DFT results

Calculations on zinc chromate (ZnCrO4) (Cmcm) (temperature: 300) with HSE yield a BTE-predicted c-direction phonon thermal conductivity κ_ph at 300 K in HSE06 of 2.31 W m-1 K-1.
Calculations on CdGaSbTe (R3m) (temperature: 300) with HSE yield a BTE-predicted c-direction phonon thermal conductivity κ_ph at 300 K in HSE06 of 6.73 W m-1 K-1.
Calculations on ordered Mg0.5Zn0.5O (P3m1) (temperature: 300) with HSE yield a BTE-predicted c-direction phonon thermal conductivity κ_ph at 300 K in HSE06 of 38.19 W m-1 K-1.
With HSE, we obtain for La2ZnPdO6 (P2_1/c) (temperature: 300) a BTE-predicted c-direction phonon thermal conductivity κ_ph at 300 K in HSE06 of 4.38 W m-1 K-1.
With HSE, we obtain for KSnAs (P6_3mc) (temperature: 300) a BTE-predicted c-direction phonon thermal conductivity κ_ph at 300 K in HSE06 of 1.62 W m-1 K-1.
With HSE, we obtain for Ga4Al2O9 (C2/m) (temperature: 300) a BTE-predicted c-direction phonon thermal conductivity κ_ph at 300 K in HSE06 of 15.21 W m-1 K-1.
With HSE, we obtain for Cd2SiO5 (Imm2) (temperature: 300) a BTE-predicted c-direction phonon thermal conductivity κ_ph at 300 K in HSE06 of 2.73 W m-1 K-1.
Calculations on AgZn2InTe4 (I-4) (temperature: 300, grain: 20) with HSE yield a BTE-predicted c-direction phonon thermal conductivity κ_ph at 300 K in HSE06 of 4.32 W m-1 K-1.
Calculations on Sc3GaO6 (Ia-3) (temperature: 300) with HSE yield a BTE-predicted c-direction phonon thermal conductivity κ_ph at 300 K in HSE06 of 5.73 W m-1 K-1.
Calculations on YGa3N4 (Cm) (temperature: 300) with HSE yield a BTE-predicted c-direction phonon thermal conductivity κ_ph at 300 K in HSE06 of 19.48 W m-1 K-1.
Calculations on K2SiN2 (Ibam) (temperature: 300) with HSE yield a BTE-predicted c-direction phonon thermal conductivity κ_ph at 300 K in HSE06 of 19.19 W m-1 K-1.
Calculations on ordered Mg0.2Zn0.8O (Cm) (temperature: 300) with HSE yield a BTE-predicted c-direction phonon thermal conductivity κ_ph at 300 K in HSE06 of 26.37 W m-1 K-1.
With HSE, we obtain for aluminum vanadate (AlVO4) (P-1) (temperature: 300) a BTE-predicted c-direction phonon thermal conductivity κ_ph at 300 K in HSE06 of 7.40 W m-1 K-1.
With HSE, we obtain for Cd2ZnSe2S (Cm) (temperature: 300) a BTE-predicted c-direction phonon thermal conductivity κ_ph at 300 K in HSE06 of 7.24 W m-1 K-1.
With HSE, we obtain for chalcopyrite MgSiAs2 (I-42d) (temperature: 300) a BTE-predicted c-direction phonon thermal conductivity κ_ph at 300 K in HSE06 of 19.94 W m-1 K-1.
Calculations on Cu2HgGeSeS3 (Cm) (temperature: 300) with HSE yield a BTE-predicted c-direction phonon thermal conductivity κ_ph at 300 K in HSE06 of 1.69 W m-1 K-1.
Calculations on magnesium germanium arsenide (MgGeAs2) (I-42d) (temperature: 300) with HSE yield a BTE-predicted c-direction phonon thermal conductivity κ_ph at 300 K in HSE06 of 17.12 W m-1 K-1.
With HSE, we obtain for Mg6Se5S (P31m) (temperature: 300) a BTE-predicted c-direction phonon thermal conductivity κ_ph at 300 K in HSE06 of 14.47 W m-1 K-1.
Calculations on Ga2GeO5 (Pnnm) (temperature: 300) with HSE yield a BTE-predicted c-direction phonon thermal conductivity κ_ph at 300 K in HSE06 of 5.41 W m-1 K-1.
With HSE, we obtain for holmium oxysulfide (Ho2O2S) (P-3m1) (temperature: 300) a BTE-predicted c-direction phonon thermal conductivity κ_ph at 300 K in HSE06 of 10.92 W m-1 K-1.
With HSE, we obtain for Mg2SbN3 (C2/m) (temperature: 300, grain: 50) a BTE-predicted c-direction phonon thermal conductivity κ_ph at 300 K in HSE06 of 13.45 W m-1 K-1 and a HSE06 lattice thermal conductivity for 50 nm grains normalized to the bulk value at 300 K of 40.5 %.
With HSE, we obtain for ZnSc2O4 (Fd-3m) (temperature: 300) a BTE-predicted c-direction phonon thermal conductivity κ_ph at 300 K in HSE06 of 15.17 W m-1 K-1.
With HSE, we obtain for AgAlSnS4 (I-4) (temperature: 300) a BTE-predicted c-direction phonon thermal conductivity κ_ph at 300 K in HSE06 of 2.46 W m-1 K-1.
Calculations on Cu2HgSiTe2Se2 (Fmm2) (temperature: 300) with HSE yield a BTE-predicted c-direction phonon thermal conductivity κ_ph at 300 K in HSE06 of 0.73 W m-1 K-1.